(010) monoclinic Cs₂Hg₃I₈ surface [Cm]
functional: r2SCAN
γ_surf: 0.1 J m-2

(01-15) rhombohedral Mg₂Rh₃Si surface [R-3m]
functional: r2SCAN
γ_surf: 1.8 J m-2

(100) orthorhombic Cs₂AgF₄ surface [Cmce]
functional: r2SCAN
γ_surf: 0.1 J m-2

(130) orthorhombic Ti₃SbN surface [Cmcm]
functional: r2SCAN
γ_surf: 1.1 J m-2